First-principles data

With DFT (LDA), we obtain for ScIrSn in F4̄3m (remark: without LO-TO splitting) a maximum zone-center phonon frequency (no LO-TO splitting) of 224 cm-1. Calculations on Sr2CuSi in R3m (on the lattice of Sr2CuGa) with DFT (PBEsol) (remark: doubtful: two programs disagree under PBEsol) yield a density of states within about 0.2 eV of the Fermi energy of 0.777 states/eV per atom, an ωp (basal plane) of 2.641 eV, a bare c-axis plasma frequency ωp,c of 1.839 eV, a direction-averaged ρλ of 29.69 10⁻¹⁶ Ω m², an in-plane ρλ product of 25.33 10⁻¹⁶ Ω m² and an out-of-plane (c-axis) ρλ product of 45.28 10⁻¹⁶ Ω m². Calculations on SrFeCoSi₂ in I4̄m2 (+0.75% biaxial strain parallel to (001)) with hybrid DFT (HSE06) yield a lowest q = 0 optical phonon frequency ν_opt (minus sign if imaginary) of 143.9 cm-1. With DFT (LDA), we obtain for V₄CrW in P2/m a density of states within about 0.4 eV of the Fermi energy of 1.191 states/eV per atom. With rVV10, we obtain for Ca₂PdAuP₂ in P6̄m2 a density of states within about 0.2 eV of the Fermi energy of 0.280 states/eV per atom. Calculations on Na₃Ag₃As₂ in R3̄m with PET-OMat-S+D3(BJ) (machine-learned potential) yield a mean atomic volume of 22 Å³ per atom. Calculations on KCuH2 in I-42d with MS1 yield a CBM effective mass of 0.30 m_0. Calculations on CoSnCl₆ in R3̄ with SCAN+rVV10 (remark: doubtful: it includes the strain energy of another functional's geometry) yield a heat of formation of -1.1 eV per atom. With DFT (r2SCAN), we obtain for RuCo₂Ag in P3m1 a lowest q = 0 optical phonon frequency ν_opt (minus sign if imaginary) of 62.76 cm-1. Calculations on MnNb in Pm3̄m with PET-OMAD-S (machine-learned potential) yield a compression modulus of 216 GPa. Calculations on LiCuGa₂Se₂S₂ in C2 with r2SCAN+D3(BJ)-ATM yield a reciprocal of the direction-averaged inverse hole effective mass of 0.605 m_0 and an enthalpy of mixing ΔH_mix from the I4̄2m end members LiCuGa₂Se₄ and LiCuGa₂S₄ of 2.355 meV/atom. Calculations on LiNbO3-type lithium metatantalate (ε_[0001] = -3%, uniaxial) with mBJ yield a calculated Eg^dir of 5.247 eV. When unstrained LiTaO3 (R3c) is measured, the smallest direct gap is 4.9 eV (298 K). With r2SCAN+D3(BJ)-ATM, we obtain for Cd₃Hg₃S₂Se₄ in P3m1 a mean atomic volume of 28 Å³ per atom. With DFT (r2SCAN), we obtain for Al2BPAs2 in P3m1 (at 12 GPa) a mean atomic volume of 17 Å³ per atom. With hybrid DFT (HSE06), we obtain for Nb₃Cr in Immm a calculated bandgap energy of 0.0 eV. With DFT (r2SCAN), we obtain for NbMo₂Ru in Ama2 (remark: doubtful) a bulk resistivity at room temperature of 90 μΩ cm.